{"formula": "Y3Co2Sn7", "sg": "Cmmm", "xc": "r2SCAN", "resistivity times mean free path along worst axis [×10⁻¹⁶ Ω m²]": 47.5}
{"formula": "RbCu4Se3", "sg": "No. 123", "xc": "r2SCAN", "resistivity times mean free path along worst axis [×10⁻¹⁶ Ω m²]": 131}
{"formula": "TiRhZn6", "sg": "No. 187", "xc": "r2SCAN", "resistivity times mean free path along worst axis [×10⁻¹⁶ Ω m²]": 31.7}
{"formula": "Y2MnB10", "sg": "No. 55", "xc": "r2SCAN", "resistivity times mean free path along worst axis [×10⁻¹⁶ Ω m²]": 113}
{"formula": "Mg6ZnIn3", "sg": "No. 11", "xc": "r2SCAN", "resistivity times mean free path along worst axis [×10⁻¹⁶ Ω m²]": 14.2}
{"formula": "MgZrCo2", "sg": "No. 123", "xc": "r2SCAN", "resistivity times mean free path along worst axis [×10⁻¹⁶ Ω m²]": 36.2}
{"formula": "LaCoGa4", "sg": "Cmcm", "xc": "r2SCAN", "resistivity times mean free path along worst axis [×10⁻¹⁶ Ω m²]": 38.7}
{"formula": "Ba2Cu5Si4", "sg": "No. 12", "xc": "r2SCAN", "resistivity times mean free path along worst axis [×10⁻¹⁶ Ω m²]": 36.5}